Simulation summary

(101) surface of α-cristobalite SiO₂ with 4.9 Q³ silanols per nm², reaction O-Al(acac)2* + H2O + H2O → O-Al(OH)(acac)* + Hacac + H2O (co-reactant's ligand exchange; following O-H* + Al(acac)3 → O-Al(acac)2* + Hacac; the grafted Al is bonded to one O of the surface), slab area 1.63 nm² per cell; r²SCAN+rVV10; length of the new aluminum–oxygen bond in the reaction product 1.74 Å
hydroxylated wurtzite ZnO(10-10), with 3.0 terminal OH, 3.0 bridging OH and 3.0 H2O per nm², reaction O-H* + AlMe3 → O-AlMe2* + CH4 (first ligand exchange), 1.34 nm² cell; r²SCAN+rVV10; r(Al-O), bond formed, in the product geometry 1.88 Å